crystal	symmetry	method	highest polar LO phonon frequency [cm⁻¹]
Zn2AuGaTe4	I-42m	r2SCAN and r2SCAN+rVV10	220